[PBEsol] TiIn in P4/mmm, (110) surface, 4.2 Å film: mean nearest-neighbour distance = 2.866 angstrom, separation of the film's two opposite outermost atomic planes = 2.350 angstrom, separation of the closest pair of atoms = 2.776 angstrom